Compound  Space group  Theory  DOS within ~0.2 eV of EF [states/eV per atom]  G_Hill [GPa]  VRH-averaged elastic modulus E [GPa]  Elastic constant C11 [GPa]  Elastic constant C12 [GPa]  Elastic constant C13 [GPa]
hexagonal LuTaN₂  P6₃/mmc, No. 194  DFT (PBEsol)  0.024  195.3  474.6  528.6  153.0  147.9